Relaxed structures from a DFT study of Sc on Si's site at the C core of the basal 30° Shockley partial in SiC (P63mc)

They can include metastable forms and reference structures, such as a clean host or a free molecule. Learned potentials proposed many of the starting structures, and made any amorphous part.

The defect in the dipole's cell (C448ScSi447, charge -1), relaxed in r2SCAN:
896
Lattice="19.1785 -20.1684 -0.681 18.2296 20.1684 0.7312 0 0 12.3107" pbc="T T T"
Si 17.138 0.307 0.036
Si 20.817 -2.2 0.137
C 15.393 -0.336 0.098
Sc 11.857 0.343 0.148
C 17.268 -17.958 0.19
Si 20.833 -17.332 0.192
C 20.884 -15.441 0.247
C 20.898 -5.354 0.245
Si 19.105 -4.73 0.234
C 19.054 -2.836 0.164
C 24.433 -2.799 0.186
Si 15.485 -2.224 0.204
Si 26.208 -2.136 0.197
C 15.551 -15.437 0.286
Si 19.111 -14.81 0.259
C 19.139 -12.915 0.291
C 24.496 -12.921 0.312
Si 15.584 -12.291 0.327
Si 20.923 -12.289 0.291
C 15.593 -10.409 0.328
C 20.931 -10.398 0.303
Si 17.369 -9.775 0.305
Si 22.713 -9.761 0.323
C 17.364 -7.884 0.288
C 22.706 -7.859 0.317
Si 15.583 -7.265 0.304
Si 20.918 -7.244 0.285
C 15.565 -5.384 0.279
Si 13.783 -4.761 0.322
Si 24.473 -4.695 0.279
C 13.744 -2.877 0.294
Si 10.241 -2.338 0.348
C 13.805 -12.908 0.367
Si 26.284 -12.297 0.356
C 10.256 -10.397 0.431
C 26.284 -10.394 0.383
Si 12.037 -9.779 0.381
Si 28.069 -9.762 0.447
C 12.034 -7.902 0.364
Si 10.254 -7.291 0.424
Si 26.284 -7.208 0.391
C 10.249 -5.425 0.431
C 26.281 -5.296 0.358
C 28.066 -7.849 0.475
Si 8.474 -4.798 0.506
Si 29.896 -4.697 0.542
C 31.674 -5.347 0.595
C 8.472 -2.938 0.552
C 29.941 -2.8 0.603
Si 5.002 -2.22 0.649
Si 8.645 0.239 0.572
C 3.22 -2.844 0.665
Si 31.754 -2.191 0.688
C 5.068 -0.325 0.745
C 31.88 -0.297 0.836
Si 3.323 0.314 0.774
Si 35.421 0.321 0.836
Si 30.142 0.344 0.91
C 3.421 2.205 0.869
Si 7.048 2.793 0.927
C 8.839 2.125 0.968
C 30.202 2.241 1.025
Si 33.739 2.844 0.961
C 7.081 4.696 0.987
Si 5.298 5.342 0.961
Si 28.479 2.97 1.142
Si 10.688 5.317 1.107
Si 32.016 5.372 1.07
C 10.686 7.231 1.117
C 28.489 4.825 1.164
Si 26.709 5.418 1.241
C 26.707 7.294 1.234
Si 12.471 7.862 1.2
Si 28.487 7.901 1.175
C 12.464 9.763 1.211
Si 24.926 10.397 1.231
C 24.929 12.276 1.228
Si 12.473 12.926 1.245
C 24.998 2.252 1.316
Si 12.502 2.848 1.32
C 12.501 4.736 1.259
C 23.181 4.752 1.322
Si 16.071 5.348 1.319
Si 21.402 5.371 1.341
C 16.051 7.248 1.278
C 21.383 7.264 1.308
Si 17.826 7.876 1.301
Si 23.152 7.895 1.285
C 17.818 9.767 1.29
C 23.149 9.774 1.267
Si 14.249 10.394 1.258
Si 19.597 10.399 1.292
C 14.254 12.295 1.279
C 19.604 12.293 1.3
Si 17.829 12.916 1.307
Si 23.161 12.909 1.272
C 17.854 14.806 1.338
C 23.175 14.791 1.303
Si 16.083 15.439 1.337
Si 21.413 15.432 1.337
Si 25.073 0.352 1.437
C 14.314 2.178 1.407
C 19.705 2.215 1.427
Si 17.912 2.833 1.423
Si 23.222 2.864 1.372
C 17.863 4.725 1.354
C 16.133 17.335 1.398
Si 17.924 17.964 1.415
C 23.344 -0.297 1.527
Si 19.806 0.319 1.536
C 18.001 19.859 1.493
C 18.064 -0.324 1.579
Si 14.453 0.261 1.641
C 19.929 -17.959 1.717
Si 18.166 -17.33 1.737
C 16.397 -2.854 1.743
C 21.732 -2.823 1.698
Si 18.149 -2.213 1.692
Si 23.501 -2.181 1.69
C 18.213 -15.441 1.792
Si 16.445 -14.808 1.824
Si 21.79 -14.815 1.795
C 21.816 -12.915 1.827
Si 18.251 -12.292 1.835
Si 23.604 -12.292 1.849
C 18.26 -10.406 1.841
Si 20.038 -9.769 1.839
C 20.032 -7.874 1.826
Si 18.248 -7.255 1.82
C 18.228 -5.369 1.786
C 23.582 -5.333 1.82
Si 16.441 -4.745 1.801
Si 21.782 -4.718 1.778
C 27.208 -2.719 1.816
C 16.47 -12.916 1.856
Si 12.923 -12.279 1.917
C 12.928 -10.404 1.911
C 23.608 -10.394 1.868
Si 14.702 -9.777 1.871
Si 25.391 -9.755 1.912
C 14.697 -7.89 1.853
C 25.387 -7.843 1.919
Si 12.914 -7.273 1.891
Si 23.597 -7.228 1.861
C 12.899 -5.393 1.881
Si 27.191 -4.652 1.903
Si 12.852 -2.276 1.865
C 12.777 -0.472 1.91
Si 9.364 -9.779 1.98
C 9.362 -7.906 1.969
Si 7.589 -7.283 2.03
Si 28.965 -7.22 2.031
C 28.976 -5.314 2.05
Si 11.115 -4.769 1.956
C 11.071 -2.858 1.967
C 7.596 -5.414 2.057
Si 5.841 -4.751 2.109
Si 7.668 -2.266 2.12
Si 29.052 -2.159 2.143
Si 32.583 -4.72 2.158
C 5.874 -2.858 2.166
C 32.633 -2.824 2.226
Si 2.35 -2.208 2.215
C 7.823 -0.37 2.192
Si 34.433 -2.201 2.265
C 2.417 -0.313 2.291
Si 0.667 0.319 2.314
Si 6.028 0.287 2.273
Si 27.636 0.549 2.347
C 34.52 -0.306 2.364
Si 32.762 0.329 2.401
C 6.122 2.177 2.436
Si 4.344 2.82 2.424
C 29.275 -0.293 2.454
C 32.844 2.218 2.495
C 4.39 4.715 2.483
Si 7.999 5.312 2.549
Si 9.778 2.72 2.599
Si 31.092 2.86 2.566
C 9.79 4.648 2.611
C 31.124 4.747 2.615
C 8.005 7.228 2.578
Si 9.79 7.857 2.647
C 27.619 2.368 2.705
Si 29.369 5.416 2.696
C 29.376 7.291 2.706
C 9.785 9.764 2.676
Si 11.568 10.398 2.741
Si 25.851 2.917 2.825
C 25.826 4.789 2.799
Si 13.396 5.347 2.795
Si 24.053 5.395 2.845
C 13.377 7.247 2.758
C 18.72 7.255 2.847
C 24.042 7.28 2.821
Si 15.155 7.871 2.806
Si 20.492 7.883 2.844
Si 25.816 7.901 2.779
C 15.145 9.765 2.803
C 20.486 9.77 2.829
C 25.814 9.773 2.762
Si 16.926 10.396 2.826
Si 22.262 10.402 2.811
C 11.569 12.306 2.769
C 16.933 12.294 2.841
C 22.268 12.29 2.814
Si 15.154 12.917 2.828
Si 20.497 12.915 2.84
C 11.605 2.117 2.861
C 22.356 2.229 2.93
Si 15.225 2.814 2.937
C 15.188 4.712 2.859
C 20.526 4.735 2.892
Si 18.742 5.359 2.886
C 15.179 14.81 2.86
C 20.518 14.802 2.87
Si 18.751 15.437 2.887
C 18.796 17.33 2.944
C 26.056 -0.247 2.99
Si 22.447 0.335 3.047
C 17.034 2.203 2.971
Si 20.574 2.846 2.951
C 20.703 -0.312 3.095
Si 17.164 0.305 3.101
C 19.054 -2.837 3.245
Si 20.815 -2.2 3.216
C 15.439 -0.345 3.162
C 17.268 -17.958 3.267
Si 20.836 -17.333 3.268
C 20.885 -15.442 3.324
Si 19.112 -14.811 3.336
C 20.898 -5.355 3.324
Si 19.105 -4.731 3.313
C 24.45 -2.786 3.262
Si 15.498 -2.235 3.278
Si 26.237 -2.117 3.28
Si 11.833 0.214 3.336
C 15.551 -15.437 3.363
C 13.806 -12.908 3.444
C 19.139 -12.916 3.369
C 24.497 -12.921 3.388
Si 15.584 -12.292 3.403
Si 20.924 -12.29 3.368
C 15.593 -10.41 3.403
C 20.931 -10.399 3.38
Si 17.37 -9.777 3.382
Si 22.712 -9.762 3.4
C 12.034 -7.902 3.441
C 17.366 -7.887 3.365
C 22.705 -7.862 3.395
Si 15.587 -7.271 3.382
Si 20.918 -7.245 3.364
C 15.573 -5.394 3.356
C 26.283 -5.297 3.434
Si 13.792 -4.784 3.407
Si 24.479 -4.688 3.356
C 13.766 -2.92 3.378
C 10.256 -10.395 3.51
C 26.286 -10.399 3.459
Si 12.036 -9.78 3.457
Si 28.069 -9.763 3.524
Si 10.253 -7.293 3.494
Si 26.284 -7.208 3.467
C 10.248 -5.428 3.504
C 28.066 -7.85 3.551
Si 8.479 -4.795 3.592
Si 29.894 -4.698 3.624
Si 10.239 -2.326 3.606
C 31.673 -5.347 3.673
C 8.476 -2.922 3.653
C 3.22 -2.844 3.737
C 29.937 -2.802 3.693
Si 5.002 -2.221 3.72
Si 31.749 -2.187 3.773
C 5.081 -0.326 3.789
Si 3.33 0.312 3.831
Si 8.606 0.257 3.835
C 31.86 -0.293 3.932
Si 35.423 0.321 3.914
C 3.426 2.203 3.943
Si 30.102 0.352 4.005
Si 7.038 2.801 4.013
Si 33.739 2.845 4.038
Si 5.299 5.343 4.038
C 8.813 2.138 4.073
C 30.204 2.239 4.109
C 7.081 4.697 4.067
Si 32.017 5.372 4.148
Si 7.11 7.863 4.113
C 10.229 -0.515 4.174
Si 28.474 2.926 4.229
C 28.485 4.8 4.246
Si 10.698 5.296 4.183
C 10.689 7.217 4.192
C 12.501 4.686 4.315
Si 26.711 5.413 4.32
C 26.708 7.291 4.311
Si 12.472 7.859 4.277
Si 28.486 7.903 4.253
C 12.463 9.761 4.29
C 23.149 9.774 4.345
Si 14.248 10.393 4.335
Si 24.926 10.397 4.309
C 24.928 12.276 4.307
Si 12.472 12.926 4.323
Si 23.16 12.908 4.349
C 24.998 2.261 4.39
Si 12.534 2.784 4.403
Si 23.223 2.865 4.446
C 17.864 4.724 4.432
C 23.181 4.753 4.399
Si 16.073 5.345 4.397
Si 21.402 5.372 4.418
C 16.052 7.245 4.355
C 21.383 7.264 4.385
Si 17.827 7.875 4.378
Si 23.152 7.895 4.362
C 17.818 9.766 4.368
Si 19.597 10.399 4.37
C 14.253 12.294 4.357
C 19.604 12.292 4.378
Si 17.829 12.916 4.385
C 17.854 14.806 4.416
C 23.175 14.791 4.377
Si 16.083 15.439 4.415
Si 21.412 15.432 4.413
Si 25.114 0.369 4.498
C 14.356 2.184 4.488
C 19.704 2.214 4.506
Si 17.911 2.832 4.501
C 16.134 17.334 4.476
Si 17.924 17.964 4.493
C 23.366 -0.289 4.587
Si 19.804 0.318 4.619
C 18.002 19.859 4.572
C 18.058 -0.323 4.666
Si 14.546 0.285 4.678
C 19.932 -17.96 4.794
Si 18.167 -17.331 4.815
C 16.396 -2.852 4.826
C 21.737 -2.821 4.773
Si 18.149 -2.212 4.773
Si 23.507 -2.174 4.763
C 12.862 -0.376 4.811
C 18.214 -15.441 4.87
Si 16.445 -14.808 4.902
Si 21.789 -14.811 4.873
C 16.469 -12.916 4.934
C 21.815 -12.913 4.905
Si 18.25 -12.292 4.913
Si 23.605 -12.293 4.926
C 18.259 -10.406 4.92
C 23.608 -10.394 4.945
Si 14.707 -9.783 4.949
Si 20.038 -9.769 4.917
C 14.707 -7.903 4.931
C 20.031 -7.874 4.904
Si 18.247 -7.256 4.898
Si 23.598 -7.229 4.937
C 18.227 -5.369 4.865
C 23.584 -5.334 4.894
Si 16.44 -4.744 4.88
Si 21.785 -4.716 4.854
C 27.199 -2.729 4.897
Si 12.886 -2.274 4.905
Si 12.923 -12.279 4.994
C 12.928 -10.403 4.989
Si 25.392 -9.757 4.988
C 9.364 -7.897 5.048
C 25.388 -7.844 4.995
Si 12.929 -7.297 4.972
C 12.928 -5.437 4.962
Si 11.157 -4.845 5.029
Si 27.189 -4.655 4.981
C 11.173 -3.016 5.035
Si 9.365 -9.775 5.058
Si 7.589 -7.28 5.107
Si 28.964 -7.221 5.109
C 7.591 -5.409 5.133
C 28.974 -5.318 5.128
Si 5.831 -4.756 5.187
Si 32.584 -4.722 5.234
C 5.845 -2.87 5.245
Si 7.608 -2.252 5.203
Si 29.023 -2.147 5.222
C 32.638 -2.827 5.302
Si 2.356 -2.208 5.292
Si 34.435 -2.201 5.341
C 7.618 -0.358 5.291
C 2.436 -0.313 5.366
C 34.526 -0.306 5.438
Si 0.675 0.317 5.391
Si 5.932 0.303 5.363
C 29.162 -0.262 5.515
Si 32.774 0.33 5.47
C 6.1 2.19 5.517
Si 4.334 2.832 5.504
C 32.847 2.219 5.572
Si 31.096 2.862 5.64
C 4.386 4.722 5.561
Si 8.002 5.311 5.628
Si 9.801 2.739 5.676
C 9.795 4.656 5.691
C 31.125 4.749 5.692
C 8.006 7.226 5.657
Si 9.792 7.852 5.723
C 27.59 2.371 5.779
Si 29.37 5.418 5.765
C 13.373 7.232 5.829
C 29.376 7.292 5.78
C 9.785 9.761 5.752
C 25.815 9.775 5.84
Si 11.568 10.398 5.818
C 11.568 12.306 5.846
C 10.246 -0.519 5.91
C 11.636 2.154 5.941
Si 25.836 2.927 5.9
C 15.188 4.713 5.94
C 25.821 4.796 5.878
Si 13.389 5.324 5.867
Si 24.049 5.399 5.923
C 18.722 7.255 5.924
C 24.041 7.282 5.899
Si 15.152 7.865 5.882
Si 20.493 7.884 5.922
Si 25.817 7.902 5.856
C 15.143 9.761 5.88
C 20.486 9.77 5.907
Si 16.925 10.394 5.904
Si 22.263 10.402 5.888
C 16.932 12.292 5.918
C 22.269 12.291 5.891
Si 15.154 12.917 5.906
Si 20.497 12.916 5.917
C 15.18 14.809 5.938
C 20.519 14.803 5.948
C 25.949 -0.284 6.047
C 22.361 2.23 6.007
Si 15.232 2.818 6.024
Si 20.577 2.846 6.028
C 20.528 4.736 5.969
Si 18.744 5.359 5.963
Si 18.752 15.437 5.965
C 18.799 17.332 6.022
Si 22.462 0.335 6.115
Si 27.59 0.553 6.142
C 17.036 2.204 6.054
C 20.718 -0.312 6.169
Si 11.872 0.26 6.224
Si 17.152 0.307 6.192
C 17.268 -17.958 6.345
Si 20.834 -17.333 6.347
C 19.06 -2.837 6.321
C 24.433 -2.799 6.342
Si 20.821 -2.2 6.292
C 15.408 -0.336 6.254
C 15.551 -15.437 6.441
C 20.884 -15.442 6.401
Si 19.112 -14.81 6.414
C 19.139 -12.915 6.446
Si 20.924 -12.29 6.446
C 17.363 -7.884 6.444
Si 20.919 -7.244 6.441
C 15.566 -5.384 6.436
C 20.9 -5.355 6.401
Si 19.108 -4.731 6.39
Si 24.473 -4.695 6.434
Si 15.497 -2.225 6.361
Si 26.209 -2.136 6.352
C 13.805 -12.908 6.522
C 24.499 -12.923 6.466
Si 15.584 -12.292 6.482
C 15.593 -10.409 6.484
C 20.931 -10.399 6.458
C 26.286 -10.398 6.535
Si 12.035 -9.781 6.537
Si 17.369 -9.775 6.46
Si 22.713 -9.761 6.477
C 12.031 -7.904 6.52
C 22.707 -7.86 6.472
Si 15.583 -7.266 6.46
Si 26.284 -7.208 6.545
C 26.281 -5.296 6.513
Si 13.784 -4.763 6.481
C 13.75 -2.874 6.453
Si 10.256 -2.32 6.505
C 10.256 -10.397 6.587
Si 28.069 -9.763 6.601
C 28.066 -7.85 6.629
Si 10.253 -7.289 6.581
C 10.25 -5.419 6.587
C 31.674 -5.347 6.75
Si 8.482 -4.785 6.659
Si 29.896 -4.697 6.697
C 8.488 -2.908 6.698
Si 8.668 0.248 6.745
C 3.22 -2.844 6.821
C 29.941 -2.8 6.758
Si 5.002 -2.22 6.806
Si 31.754 -2.191 6.844
C 5.072 -0.326 6.899
Si 3.325 0.313 6.928
C 31.88 -0.297 6.991
Si 35.42 0.321 6.99
C 3.422 2.204 7.023
Si 30.142 0.344 7.065
C 8.845 2.119 7.134
Si 7.051 2.789 7.086
Si 33.738 2.844 7.116
C 7.087 4.689 7.144
Si 5.302 5.34 7.115
C 30.201 2.241 7.181
Si 32.016 5.372 7.226
Si 7.11 7.864 7.191
Si 28.479 2.97 7.298
C 28.489 4.825 7.32
Si 10.697 5.301 7.267
C 10.689 7.22 7.271
Si 28.486 7.901 7.331
C 12.497 4.692 7.399
Si 26.708 5.418 7.397
C 16.053 7.248 7.432
C 26.707 7.294 7.389
Si 12.472 7.861 7.35
Si 23.153 7.896 7.44
C 12.463 9.763 7.364
C 17.819 9.767 7.445
C 23.149 9.775 7.423
Si 14.248 10.393 7.412
Si 19.597 10.399 7.447
Si 24.926 10.398 7.387
C 14.254 12.295 7.434
C 24.929 12.278 7.384
Si 12.473 12.926 7.4
Si 23.16 12.909 7.428
C 24.998 2.252 7.471
Si 12.521 2.787 7.498
Si 23.222 2.864 7.527
C 17.866 4.726 7.509
C 23.181 4.752 7.478
Si 16.076 5.349 7.476
Si 21.402 5.372 7.497
C 21.383 7.264 7.464
Si 17.827 7.876 7.456
C 19.604 12.293 7.455
Si 17.829 12.916 7.462
C 17.854 14.806 7.493
C 23.175 14.791 7.459
Si 16.083 15.439 7.492
Si 21.412 15.432 7.493
Si 25.074 0.352 7.594
C 14.34 2.189 7.57
C 19.708 2.216 7.582
Si 17.915 2.836 7.58
C 16.132 17.335 7.553
Si 17.923 17.964 7.57
C 18 19.859 7.647
C 18.074 -0.323 7.731
C 23.346 -0.297 7.684
Si 19.814 0.32 7.691
Si 18.154 -2.212 7.847
Si 23.502 -2.181 7.847
Si 14.453 0.293 7.761
C 19.928 -17.959 7.872
Si 18.165 -17.329 7.892
C 18.213 -15.441 7.947
Si 21.79 -14.814 7.949
C 18.229 -5.369 7.941
Si 21.783 -4.717 7.933
C 16.403 -2.853 7.897
C 21.733 -2.823 7.854
C 12.659 -0.349 7.852
Si 16.445 -14.807 7.979
C 16.47 -12.916 8.011
C 21.816 -12.915 7.982
Si 18.251 -12.292 7.99
Si 23.603 -12.291 8.002
C 18.26 -10.405 7.997
C 23.608 -10.393 8.022
Si 14.702 -9.776 8.026
Si 20.038 -9.768 7.994
C 14.695 -7.888 8.008
C 20.032 -7.873 7.981
Si 12.912 -7.273 8.046
Si 18.248 -7.255 7.975
Si 23.597 -7.228 8.016
C 12.894 -5.393 8.032
C 23.583 -5.333 7.976
Si 16.443 -4.743 7.956
C 27.208 -2.719 7.971
Si 12.834 -2.233 7.983
Si 12.923 -12.279 8.072
C 12.927 -10.404 8.066
Si 9.364 -9.778 8.135
Si 25.392 -9.754 8.065
C 9.361 -7.904 8.124
C 25.387 -7.843 8.073
Si 11.116 -4.759 8.11
Si 27.191 -4.652 8.058
C 11.071 -2.836 8.119
Si 7.59 -7.276 8.183
Si 28.965 -7.22 8.186
C 7.599 -5.401 8.208
C 28.976 -5.314 8.205
Si 5.841 -4.748 8.264
Si 32.583 -4.72 8.313
C 5.877 -2.854 8.321
Si 7.67 -2.255 8.28
Si 29.052 -2.159 8.299
C 7.823 -0.362 8.347
C 32.633 -2.824 8.381
Si 2.349 -2.208 8.37
Si 34.432 -2.201 8.42
C 2.414 -0.313 8.443
Si 6.025 0.29 8.429
C 34.52 -0.306 8.519
Si 0.665 0.319 8.467
Si 27.636 0.549 8.503
C 29.275 -0.293 8.61
Si 32.762 0.329 8.556
C 6.12 2.18 8.592
Si 4.342 2.822 8.579
C 4.389 4.716 8.637
C 32.844 2.218 8.65
Si 31.092 2.86 8.721
Si 7.998 5.316 8.708
C 8.005 7.231 8.735
Si 9.783 2.732 8.766
C 9.788 4.658 8.77
C 31.124 4.747 8.771
Si 9.79 7.859 8.8
C 9.785 9.766 8.828
C 27.619 2.368 8.861
Si 13.397 5.353 8.934
Si 29.369 5.416 8.851
C 13.378 7.253 8.899
C 29.376 7.291 8.861
Si 25.816 7.901 8.934
C 25.815 9.774 8.917
Si 11.568 10.399 8.895
C 11.569 12.307 8.924
C 11.605 2.146 9.034
Si 25.851 2.917 8.981
C 15.19 4.719 9.012
C 20.526 4.736 9.048
C 25.826 4.789 8.954
Si 18.742 5.359 9.042
Si 24.053 5.396 9.001
C 18.72 7.255 9.002
C 24.042 7.28 8.977
Si 15.155 7.873 8.958
Si 20.492 7.884 9
C 15.146 9.766 8.958
C 20.486 9.77 8.984
Si 16.927 10.397 8.982
Si 22.262 10.402 8.966
C 16.933 12.294 8.996
C 22.268 12.29 8.969
Si 15.154 12.917 8.983
Si 20.497 12.915 8.995
C 15.179 14.81 9.015
C 20.517 14.802 9.026
Si 18.751 15.437 9.042
C 26.056 -0.247 9.147
C 17.038 2.207 9.127
C 22.356 2.229 9.086
Si 15.231 2.823 9.102
Si 20.575 2.846 9.108
C 18.795 17.33 9.099
Si 17.16 0.309 9.241
Si 22.447 0.335 9.204
C 15.432 -0.336 9.279
C 20.703 -0.312 9.252
C 17.268 -17.957 9.422
Si 20.833 -17.332 9.423
C 19.054 -2.836 9.401
C 24.45 -2.786 9.418
Si 15.493 -2.225 9.421
Si 20.815 -2.199 9.372
Si 26.237 -2.117 9.436
C 15.551 -15.437 9.518
C 20.884 -15.441 9.479
Si 19.111 -14.81 9.491
C 19.139 -12.915 9.524
C 24.494 -12.917 9.543
Si 20.923 -12.289 9.523
C 20.931 -10.398 9.535
Si 17.369 -9.775 9.537
C 17.364 -7.885 9.519
Si 15.584 -7.267 9.537
Si 20.918 -7.244 9.519
C 15.569 -5.387 9.509
C 20.898 -5.354 9.479
Si 13.787 -4.768 9.547
Si 19.105 -4.73 9.469
Si 24.479 -4.688 9.511
C 13.754 -2.894 9.495
Si 11.811 0.251 9.47
C 13.806 -12.908 9.599
Si 15.584 -12.291 9.558
Si 26.283 -12.296 9.586
C 15.593 -10.409 9.558
C 26.284 -10.393 9.612
Si 12.036 -9.779 9.612
Si 22.713 -9.762 9.555
C 12.033 -7.901 9.596
C 22.706 -7.861 9.55
Si 10.253 -7.29 9.648
Si 26.284 -7.208 9.622
C 26.283 -5.296 9.589
C 10.256 -10.395 9.665
Si 28.069 -9.761 9.678
C 28.066 -7.849 9.706
C 10.248 -5.423 9.655
Si 8.48 -4.788 9.749
C 31.673 -5.347 9.828
Si 29.894 -4.698 9.78
C 8.477 -2.913 9.811
C 29.937 -2.802 9.848
Si 10.236 -2.31 9.77
C 3.219 -2.844 9.891
Si 5.001 -2.218 9.876
Si 31.749 -2.187 9.928
C 5.067 -0.323 9.937
Si 3.322 0.314 9.983
Si 8.591 0.273 9.997
C 31.86 -0.293 10.087
Si 35.423 0.321 10.069
C 3.422 2.205 10.097
Si 30.102 0.352 10.16
C 8.803 2.158 10.229
Si 7.033 2.812 10.169
Si 33.739 2.845 10.193
C 7.072 4.708 10.222
Si 5.294 5.349 10.192
C 10.214 -0.501 10.336
C 30.204 2.239 10.265
Si 10.693 5.322 10.341
Si 32.017 5.372 10.303
C 10.687 7.235 10.346
Si 28.474 2.926 10.385
C 12.508 4.743 10.45
C 28.485 4.8 10.401
Si 12.473 7.863 10.428
Si 28.486 7.903 10.408
C 12.465 9.764 10.443
C 24.998 2.261 10.545
Si 26.711 5.413 10.475
C 16.05 7.249 10.511
C 21.383 7.264 10.541
C 26.708 7.292 10.467
Si 17.826 7.876 10.534
Si 23.152 7.896 10.517
C 17.818 9.767 10.523
C 23.149 9.775 10.5
Si 14.249 10.395 10.49
Si 19.597 10.399 10.525
Si 24.926 10.398 10.463
C 14.254 12.296 10.512
C 19.604 12.293 10.533
C 24.929 12.278 10.459
Si 12.473 12.926 10.478
Si 17.829 12.916 10.54
Si 23.16 12.91 10.503
C 23.175 14.792 10.531
C 14.343 2.196 10.64
Si 12.514 2.852 10.557
Si 23.223 2.865 10.602
C 17.862 4.725 10.589
C 23.181 4.753 10.555
Si 16.07 5.347 10.554
Si 21.402 5.372 10.574
C 17.854 14.806 10.572
Si 16.083 15.439 10.57
Si 21.412 15.433 10.568
C 16.133 17.334 10.631
Si 17.924 17.964 10.648
C 23.365 -0.289 10.744
Si 25.113 0.369 10.654
C 19.703 2.215 10.662
Si 17.91 2.833 10.659
C 18.002 19.859 10.727
C 12.907 -0.427 10.792
C 18.045 -0.321 10.815
Si 14.536 0.284 10.804
Si 19.796 0.318 10.773
C 19.931 -17.96 10.95
C 21.736 -2.82 10.929
Si 18.142 -2.21 10.926
Si 23.506 -2.173 10.919
Si 18.166 -17.33 10.97
C 18.214 -15.441 11.025
Si 21.786 -14.809 11.028
C 18.224 -5.367 11.019
C 23.583 -5.333 11.05
Si 16.436 -4.741 11.034
Si 21.784 -4.716 11.01
C 16.386 -2.847 10.975
Si 12.878 -2.259 11.043
Si 16.445 -14.807 11.057
C 16.469 -12.915 11.089
C 21.813 -12.911 11.06
Si 12.923 -12.278 11.149
Si 18.25 -12.291 11.068
Si 23.603 -12.29 11.082
C 12.929 -10.403 11.143
C 18.259 -10.405 11.075
C 23.608 -10.392 11.101
Si 14.707 -9.781 11.104
Si 20.037 -9.768 11.072
Si 25.392 -9.754 11.144
C 14.707 -7.901 11.085
C 20.03 -7.873 11.059
Si 12.931 -7.291 11.124
Si 18.246 -7.254 11.053
Si 23.597 -7.228 11.092
C 12.93 -5.43 11.109
Si 27.189 -4.656 11.137
C 27.199 -2.729 11.053
Si 9.365 -9.774 11.213
C 9.364 -7.897 11.202
C 25.388 -7.842 11.151
Si 11.156 -4.842 11.182
C 11.172 -3.021 11.183
Si 7.589 -7.281 11.26
Si 28.965 -7.221 11.264
C 7.589 -5.412 11.285
C 28.974 -5.318 11.283
Si 5.832 -4.753 11.342
Si 32.584 -4.722 11.39
C 5.845 -2.868 11.398
Si 2.356 -2.208 11.447
Si 7.611 -2.244 11.367
Si 29.023 -2.147 11.378
C 7.579 -0.345 11.431
C 32.638 -2.827 11.457
Si 34.435 -2.201 11.496
C 2.435 -0.312 11.522
Si 0.674 0.318 11.546
Si 5.908 0.313 11.512
C 34.527 -0.306 11.594
Si 32.774 0.33 11.625
C 29.162 -0.262 11.671
C 6.09 2.199 11.671
C 32.848 2.219 11.728
Si 4.329 2.838 11.659
C 4.382 4.727 11.716
Si 9.786 2.807 11.825
Si 31.096 2.862 11.796
C 9.758 4.715 11.842
C 31.126 4.749 11.847
Si 7.985 5.342 11.782
C 7.994 7.248 11.812
C 27.59 2.371 11.934
Si 29.371 5.418 11.92
C 29.377 7.293 11.935
Si 9.787 7.861 11.878
C 9.784 9.767 11.908
C 10.107 -0.618 12.043
C 25.821 4.796 12.034
Si 13.389 5.344 12.019
C 13.374 7.247 11.986
Si 15.153 7.871 12.038
Si 25.817 7.902 12.011
C 15.145 9.765 12.036
C 25.815 9.775 11.994
Si 11.569 10.399 11.973
Si 22.263 10.402 12.044
C 11.569 12.307 12.002
C 22.269 12.291 12.046
C 11.582 2.419 12.055
Si 25.836 2.927 12.055
C 15.183 4.714 12.096
C 20.527 4.735 12.125
Si 18.742 5.359 12.119
Si 24.049 5.399 12.078
C 18.72 7.255 12.08
C 24.041 7.283 12.054
Si 20.492 7.884 12.078
C 20.486 9.77 12.062
Si 16.926 10.396 12.059
C 16.933 12.293 12.074
Si 15.154 12.917 12.061
Si 20.498 12.916 12.073
C 15.18 14.809 12.093
C 20.519 14.803 12.103
Si 18.752 15.437 12.12
C 25.948 -0.285 12.202
C 17.03 2.204 12.21
C 22.359 2.229 12.163
Si 15.221 2.813 12.176
Si 20.576 2.846 12.184
C 18.798 17.332 12.177
C 20.71 -0.312 12.323
Si 22.457 0.335 12.27
Si 27.59 0.553 12.297
